DFT results

Ag₂PbOsCl₈ (space group P2/m) was studied in r²SCAN+rVV10, where its net magnetic moment of the monolayer equals 2 μB per formula unit, its monolayer thickness t (top to bottom atomic plane) equals 3.08 Å, its interlayer d-spacing of the bulk equals 5.43 Å and its closest interlayer contact distance equals 3.44 Å.

BaCaNiGa (space group R3m) was studied in r²SCAN+rVV10, where its net magnetic moment of the monolayer equals 0.37 μB per formula unit, its monolayer thickness t (top to bottom atomic plane) equals 3.86 Å, its interlayer d-spacing of the bulk equals 7.99 Å and its closest interlayer contact distance equals 4.55 Å.

HfVSe₄ (space group C2/m) was studied in r²SCAN+rVV10, where its net magnetic moment of the monolayer equals 1.17 μB per formula unit, its monolayer thickness t (top to bottom atomic plane) equals 3.19 Å, its lattice strain on going from bulk to free-standing monolayer equals 0.0 %, its interlayer d-spacing of the bulk equals 6.32 Å and its closest interlayer contact distance equals 3.81 Å.

Within r²SCAN+rVV10, LiSc₃Cl₈ (space group R3̄m) is found to have a net magnetic moment of the monolayer of 2 μB per formula unit, a monolayer thickness t (top to bottom atomic plane) of 3.02 Å, an interlayer d-spacing of the bulk of 5.94 Å and a closest interlayer contact distance of 3.66 Å.

Within r²SCAN+rVV10, HfTa2Te6 (space group C2/m) is found to have a net magnetic moment of the monolayer of 1.05 μB per formula unit, a monolayer thickness t (top to bottom atomic plane) of 3.71 Å, an interlayer d-spacing of the bulk of 6.83 Å and a closest interlayer contact distance of 3.90 Å.

Within r²SCAN+rVV10, NiV₂Se₄ (space group P3̄m1) is found to have a net magnetic moment of the monolayer of 2 μB per formula unit, a monolayer thickness t (top to bottom atomic plane) of 8.69 Å, a lattice strain on going from bulk to free-standing monolayer of 0.0 %, an interlayer d-spacing of the bulk of 11.70 Å and a closest interlayer contact distance of 3.67 Å.

Within r²SCAN+rVV10, Ti₂PdBi (space group P3̄m1) is found to have a net magnetic moment of the monolayer of 2.08 μB per formula unit, a monolayer thickness t (top to bottom atomic plane) of 7.03 Å, a lattice strain on going from bulk to free-standing monolayer of -0.9 %, an interlayer d-spacing of the bulk of 9.67 Å and a closest interlayer contact distance of 3.84 Å.

Within r²SCAN+rVV10, Ba₈Pt₃S (space group R3̄m) is found to have a net magnetic moment of the monolayer of 1.21 μB per formula unit, a monolayer thickness t (top to bottom atomic plane) of 3.33 Å, a lattice strain on going from bulk to free-standing monolayer of 0.2 %, an interlayer d-spacing of the bulk of 7.51 Å and a closest interlayer contact distance of 4.90 Å.

RuBr2F (space group Immm) was studied in r²SCAN+rVV10, where its net magnetic moment of the monolayer equals 1 μB per formula unit, its monolayer thickness t (top to bottom atomic plane) equals 3.39 Å, its interlayer d-spacing of the bulk equals 5.93 Å and its closest interlayer contact distance equals 3.72 Å.

Within r²SCAN+U+rVV10, Co₃CrO₈ (space group C2/m) is found to have a net magnetic moment of the monolayer of 3 μB per formula unit, a monolayer thickness t (top to bottom atomic plane) of 1.90 Å, a lattice strain on going from bulk to free-standing monolayer of -0.2 %, an interlayer d-spacing of the bulk of 4.39 Å and a closest interlayer contact distance of 2.96 Å.

Within r²SCAN+rVV10, Cr₂Se₂IBr (space group Pmm2) is found to have a net magnetic moment of the monolayer of 6 μB per formula unit, a monolayer thickness t (top to bottom atomic plane) of 5.86 Å, an interlayer d-spacing of the bulk of 8.26 Å and a closest interlayer contact distance of 3.96 Å.

Within r²SCAN+rVV10, Ag₃ZrBr₈ (space group R3̄m) is found to have a net magnetic moment of the monolayer of 0.98 μB per formula unit, a monolayer thickness t (top to bottom atomic plane) of 3.18 Å, a lattice strain on going from bulk to free-standing monolayer of -0.2 %, an interlayer d-spacing of the bulk of 6.06 Å and a closest interlayer contact distance of 3.82 Å.